Calculated properties

Calculations on Al(111) slab, initially bare, with F surface coverage of 10.9 atoms per square nanometre (0.83 nm² surface cell) with r2SCAN+rVV10 (remark: a rebuilt layer, which a real surface needn't reach; from a provisional projection) yield a bond-averaged F–Al ICOHP for added F with 2-fold Al coordination and at least one bonded Al more than 0.6 Å above it of -4.70 eV and an average F-Al bond order (ICOBI) for added F bonded to 2 Al (at least one of them more than 0.6 Å above the F) of 0.36.